{"formula": "B absorbed interstitially just under the (111) surface of Rh", "case": "B in its lowest-energy position at depths up to 2.15 Å, 1.8 atoms nm⁻²", "xc": "rev-vdW-DF2", "largest displacement of a host atom [Å]": 0.27, "strain energy of the host lattice [eV]": 0.94}
{"formula": "transition state for diffusion of O into the Al-terminated θ-CuAl2(001) surface", "case": "5.5 at./nm² of adsorbed O (4 per simulation cell), path linking the weakest-bound atom's most stable surface and subsurface (to 2.15 Å depth) sites, others as surface spectators", "xc": "rev-vdW-DF2", "largest displacement of a host atom (in the cell, from all its O atoms together) [Å]": 0.81, "strain energy of the host lattice (in the cell, from all its O atoms together) [eV]": 1.10}
{"formula": "adsorbed H atom on the Cu(111) surface", "case": "hydrogen coverage of 2.0 nm⁻², most stable position", "xc": "rev-vdW-DF2", "largest displacement of a host atom [Å]": 0.05, "strain energy of the host lattice [eV]": 0.02}
{"formula": "transition state for diffusion of N into the stepped Mo(321) surface", "case": "N at 1.8 at./nm², between its strongest binding sites 0 to 2.15 Å and 2.15 to 4.3 Å under the surface", "xc": "rev-vdW-DF2", "largest displacement of a host atom [Å]": 0.28, "strain energy of the host lattice [eV]": 1.29}
{"formula": "transition state for diffusion of H into the Si-terminated tetragonal MoSi2(112) surface", "case": "the most weakly bound atom of an adsorbed layer of 9.7 H atoms/nm² (8 per cell), with the others left on the surface, between its most stable site up to 2.15 Å deep and that 2.15 to 4.3 Å deep", "xc": "rev-vdW-DF2", "largest displacement of a host atom (in the cell, from all its H atoms together) [Å]": 0.61, "strain energy of the host lattice (in the cell, from all its H atoms together) [eV]": 0.85}
{"formula": "F at a subsurface interstitial site of Si-terminated C54-TiSi2(111)", "case": "axes a < b < c, the most weakly bound atom of an adsorbed layer of 10.3 F atoms/nm² (7 per cell), with the others left on the surface, most stable site up to 2.15 Å deep", "xc": "rev-vdW-DF2", "remark": "the clean surface is partly reconstructed; the layer reconstructs the surface, and other reconstructions may be lower", "largest displacement of a host atom (in the cell, from all its F atoms together) [Å]": 2.16, "strain energy of the host lattice (in the cell, from all its F atoms together) [eV]": 4.43}
{"formula": "atomic H on the stepped Ir(211) surface", "case": "hydrogen coverage of 1.4 nm⁻², most stable position", "xc": "rev-vdW-DF2", "largest displacement of a host atom [Å]": 0.02, "strain energy of the host lattice [eV]": 0.01}
{"formula": "surface-bound Cl atom on a slab of Al3Sc(111) with Al and Sc in the top layer", "case": "chlorine coverage of 1.1 nm⁻², most stable position", "xc": "rev-vdW-DF2", "largest displacement of a host atom [Å]": 0.18, "strain energy of the host lattice [eV]": 0.14}